Na3PtIn3O8 (R-3m)
functional: DFT (r2SCAN)
electron density-of-states effective mass: 0.39 mₑ
effective density of states in the conduction band at room temperature: 6.1e+18 cm⁻³
E_CB2 − E_CB1: 1.15 eV
hole effective mass: 3.7 mₑ
density-of-states mass m_d* for holes: 9.8 mₑ
300 K effective density of valence-band states N_V: 7.7e+20 cm⁻³

O13Pb4Sn2Ta2 (Imm2)
functional: DFT (r2SCAN)
electron density-of-states effective mass: 0.35 mₑ
effective density of states in the conduction band at room temperature: 5.3e+18 cm⁻³
E_CB2 − E_CB1: 2.02 eV
hole effective mass: 1.9 mₑ
density-of-states mass m_d* for holes: 4.5 mₑ
300 K effective density of valence-band states N_V: 2.4e+20 cm⁻³